DFT results

At the AMSET (r2SCAN's bands fitted to HSE06's, with spin-orbit coupling) level, KGaSbH (space group P3m1) (temperature: 600, bands: hse06, carriers: electrons, doping: 19) shows a share of polar phonons in the pure crystal's scattering of electrons at 600 K of 90 %, a rate at which polar phonons scatter electrons in the pure crystal at 600 K of 55.2 per ps and a Seebeck coefficient with 10¹⁹ electrons per cm³ at 600 K by AMSET of -147 μV/K.
According to r2SCAN meta-GGA, thallium indium diselenide (TlInSe2) (space group R3m) (temperature: 600, carriers: electrons, doping: 19) has a share of polar phonons in the pure crystal's scattering of electrons at 600 K of 95 %, an electrons' deformation potential of 0.8 eV and an electronic permittivity, as AMSET was given it of 10.8.
According to r2SCAN meta-GGA, NaInSe2 (space group R-3m) (temperature: 600, carriers: electrons, doping: 19) has a share of polar phonons in the pure crystal's scattering of electrons at 600 K of 96 %, an electrons' deformation potential of 1.3 eV and an electronic permittivity, as AMSET was given it of 6.5.